DFT results

1. V$_{3}$CoGaSe$_{8}$ (space group R3m, #160), neutral vanadium-site vacancy, 26-site supercell: HSE06 total spin magnetic moment of the cell 5.008 μB, highest spin moment of any atom 1.673 μB
2. CoPdNi2 (space group P-6m2), Fe substituting for Pd, 1 in 9: r²SCAN+rVV10 (remark: doubtful) total spin magnetic moment of the cell 37.75 μB
3. rocksalt strontia (space group Fm$\bar{3}$m, #225), substitutional bismuth impurity at the strontium site, sublattice concentration 1/16: PBEsol (remark: doubtful: the moment doesn't fit the electron count, so bands are partly filled on this k-mesh) total spin magnetic moment of the cell 0.776 μB, highest spin moment of any atom 0.025 μB
4. Li$_{2}$CaHfF$_{8}$ (space group I$\bar{4}$, #82), neutral interstitial hydrogen atom, 24-site supercell: r²SCAN total spin magnetic moment of the cell 1 μB, highest spin moment of any atom 0.720 μB